According to PBEsol, Sn4PdNiRu2Ta4 (No. 82) has a formation energy from the elements of -0.26 eV/atom.
According to SevenNet-l3i5 (machine-learned potential), InIrO4 (No. 13) has a bulk modulus B of 157 GPa.
According to HSE06, As substituting for Al in L10 manganese aluminum (1 in every 16 substituted) has a DOS within ~0.4 eV of E_F of 0.404 states/eV per atom, a spin polarization near the Fermi level of -46.19 % and a maximum local spin moment of 3.640 Bohr magnetons.
According to PET-OMAD-S (machine-learned potential), InLaMgSr (110) (No. 216) (thickness t = 14.0 Å) has a specific surface energy of 0.55 J m-2.
According to PBEsol+D3(BJ), Au2In3SbP4 (No. 8) (remark: doubtful: it includes the strain energy of another functional's geometry) has an enthalpy of mixing ΔH_mix from the C2/m end members In3Au2Sb5 and In3Au2P5 of 15.88 meV/atom.
At the r²SCAN+SOC level, LaBa8 (No. 139) (remark: doubtful: it includes the strain energy of another functional's geometry) shows a formation energy from the elements of 0.11 eV/atom.
At the PBEsol level, ScRbGeBr6 (No. 149) (remark: doubtful) shows a directional harmonic mean hole mass ⟨1/m_h*⟩⁻¹ of 5.469 mₑ.
According to N12, Mo3V (010) (No. 71) (thickness t = 4.4 Å) (remark: doubtful: it includes the strain energy of another functional's geometry) has a specific surface energy of 3.03 J m-2.
According to PBEsol, SnNiLaSi (001) (No. 63) (thickness t = 6.5 Å) has a calculated band gap of 0.00 eV.
According to r2SCAN, the (100) surface of Ca3Pt2Au (Cmmm) (4.9 Å film) has a specific surface energy of 0.70 J m-2.
According to r2SCAN, Bi2SnBa2 (No. 71) has a calculated band gap of 0.00 eV.
According to vdW-DF-cx, a neutral Se vacancy (site 7 of 10) in Zr2TiSn2Se10 (P3m1) (45-atom cell) has a calculated E_gap (HOMO-LUMO) of 0.156 eV.
According to LDA, CuNi2Zr (100) (No. 139) (thickness t = 3.8 Å) has a DOS within ~0.2 eV of E_F of 1.127 states/eV per atom.
According to r2SCAN, Co4FeZr (No. 216) has a DOS within ~0.4 eV of E_F of 0.920 states/eV per atom, a spin polarization near the Fermi level of -56.78 % and a maximum local spin moment of 3.107 Bohr magnetons.
At the r2SCAN level, BiCsSTe (11-20) (No. 160) (thickness t = 13.0 Å) shows a specific surface energy of 0.21 J m-2.
At the PBEsol level, Hg4CdS2Se3 (No. 119) (remark: without LO-TO splitting) shows a highest Γ-point phonon frequency of 258 1/cm.
According to vdW-DF3-opt1, the (11-20) surface of Ti3NbC2N2 (R3m) (7.6 Å film) has a work function of 3.74 eV.
According to r2SCAN, ordered InP0.75As0.25 (11-20) (No. 156) (thickness t = 4.2 Å) has an E_vac − E_CBM of 3.49 eV.
According to r2SCAN, the neutral N vacancy (site 6 of 8) in ZnN6 (No. 5) (42-atom supercell) (remark: doubtful) has a calculated widest band gap in the vicinity of the Fermi level of 1.493 eV.
According to HSE06, a neutral Li interstitial in Sc2GeSe4 (R3m) (28-atom cell) has a calculated widest band gap in the vicinity of the Fermi level of 0.439 eV and a calculated E_gap (HOMO-LUMO) of 0.000 eV.
According to HSE06, Tl substituting for Sn in romarchite (stannous oxide) (1 in every 16 substituted) has a DOS within ~0.4 eV of E_F of 0.067 states/eV per atom.
According to r2SCAN, Sn substituting for Ta (site 1 of 2) in MoW2Ta2Si10 (No. 42) (1 in every 6 substituted) has a DOS within ~0.4 eV of E_F of 0.171 states/eV per atom.
At the r2SCAN level, the neutral Ru vacancy (site 2 of 3) in Ru3TiP2 (No. 26) (24-atom supercell) shows a DOS within ~0.4 eV of E_F of 0.550 states/eV per atom.
According to AK13, CdZn3STe3 (Pm) has a calculated widest band gap in the vicinity of the Fermi level of 2.061 eV and a calculated E_gap (HOMO-LUMO) of 2.061 eV.
At the DSH level, the neutral B vacancy in MgB2GeO6 (No. 148) (40-atom supercell) shows a calculated E_gap (HOMO-LUMO) of 5.560 eV, a total spin magnetic moment of the cell of 3 Bohr magnetons and a maximum local spin moment of 0.845 Bohr magnetons.
At the rVV10 level, S substituting for I (next to 3 Mg) in VMg2I6 (No. 2) (1 in every 24 substituted) shows a total spin magnetic moment of the cell of 11 Bohr magnetons and a maximum local spin moment of 2.601 Bohr magnetons.
According to r2SCAN, Al28In7As12S2Sb21 (No. 1) (well-separated dopants) (remark: doubtful) has a pair interaction energy (negative = attractive) of 0.097 eV.
According to HSE06, SrGa2O4 (Ama2) has a calculated widest band gap in the vicinity of the Fermi level of 4.528 eV and a calculated E_gap (HOMO-LUMO) of 4.528 eV. When SrGa2O4 (phase not stated) is measured, the optical gap is 4.7 eV (optical absorption).
According to PBEsol, GaInNi4Zr2 (10-10) (No. 164) (thickness t = 10.8 Å) has a specific surface energy of 2.33 J m-2.
At the r2SCAN level, Cd substituting for Al in Ti3AlC (R-3m) (1 in 7) shows a DOS within ~0.4 eV of E_F of 0.622 states/eV per atom.
At the r2SCAN level, Hg substituting for Zn in InZnLaMg (No. 216) (1 in every 8 substituted) shows a cell parameter a of 7.341 Å.
According to LDA, the (11-20) surface of Sn5STe4 (R-3m) (4.4 Å film) has an ionization potential (IP) of 4.92 eV.